Within DFT-r2SCAN, Sm2Ru3Ga5 (Ibam) is found to have a theoretical density of 8.75 g/cc, an energy relative to competing phases of 14 meV atom⁻¹ and a DOS at E_F of 0.56 per eV per atom.

Within DFT-r2SCAN, Sc6In2O (Fm-3m) is found to have a theoretical density of 4.73 g/cc, an energy relative to competing phases of 24 meV atom⁻¹, an E_coh of 4.58 eV/atom and a DOS at E_F of 0.72 per eV per atom.